Simulation summary

[r²SCAN+rVV10] organosilicate glass (SiCOH) with CH2 as a quarter of its bridges (modelled as Si32C16O48H32), reaction Si-C + HBr → Si-Br + H-C of one molecule with one Si-C bond, at one 1.85 Å bond picked as typical, with the attacked Si bonded to 2 O and 2 C, and the leaving C to 2 H and 2 Si at angles of 110°, 110° and 111° to the bond, at the transition state (remark: the glass is a bond-switching model): imaginary frequency ω_i of the unstable mode in an otherwise rigid glass = 88 cm⁻¹, distance of the departing carbon atom from the attacked silicon atom = 2.44 Å, Si–Br distance (attacked atom to the molecule's Br) = 2.95 Å, distance d(Br–H) between the molecule's Br and the H being transferred = 2.27 Å, distance between the leaving-group carbon and the transferring hydrogen = 1.14 Å